Computed values

With r²SCAN ΔSCF on r²SCAN+rVV10 geometries, we obtain for a C atom (in C2H5; bonded to 2 H and C, and to Ga of the surface) of reacted GaEt3 (split into C4H10Ga (on O) and C2H5 (on Ga)) on clean β-Ga2O3(010) surface (surface coverage 0.73 nm⁻²) (remark: its lab check passed, but had no case like this; the surface is metastable, as it has a lower form; other products may be lower) a BE(C 1s) relative to E_vac of the surface prior to adsorption (single-line experimental calibration) of 289.39 eV. Calculations on SiMe3(NMe2) adsorbed on α-cristobalite SiO2(101) with 4.9 Si-H per nm² (coverage 0.61 per nm², intact) with RPBE-D3//r²SCAN+rVV10 (remark: not checked against measurements) yield an adsorption energy (negative if bound) of -0.44 eV.